Calculated properties

Calculations on Pca2₁ HfO2 with Al on 6.25% and V on 6.25% of the cation sites (fully relaxed (zero stress), one Hf28Al2V2O64 SQS realization, single ferroelectric domain, Voigt axes 1 ∥ long lattice vector and 3 ∥ P counted from fluorite) with r²SCAN (remark: not checked against measurements) yield a piezoelectric constant e33 of -2.11 C/m², a piezoelectric constant e31 of -3.50 C/m², a piezoelectric constant e32 of -1.66 C/m², a piezoelectric constant e15 of -0.66 C/m² and a piezoelectric constant e24 of 0.74 C/m².